With PBEsol on HSE06 geometries, we obtain for Cl on O's site next to Ge on Zr's site in monoclinic ZrO2 (space group P21/c) (charge 0, spin 1/2, on the O site with 3 Zr at a mean 2.09 Å, about C1 symmetry, nucleus: Zr with 6 O at 2.05 to 2.24 Å and 1 Cl at 2.44 Å, 4.57 Å from the atom with the most spin) (remark: this charge is never the stable one; the isotropic part lacks core polarization) an axial hyperfine parameter b of ⁹¹Zr (defined by A∥ = a + 2b) of -2.19 MHz. Calculations on Co on Hf's site in HfZrO4 (space group Pc) (polar orthorhombic phase, Hf and Zr in alternate (001) planes, charge +1, spin 1, about C1 symmetry, nucleus: Zr with 7 O at 2.08 to 2.29 Å, 3.63 Å from the atom with the most spin) with DD-PBE0 on HSE06 geometries (remark: hardly checked against measurements for such a metal; a lower, rearranged state exists; the ground state is unsure; the isotropic part lacks core polarization) yield an axial hyperfine parameter b of ⁹¹Zr (defined by A∥ = a + 2b) of -0.67 MHz.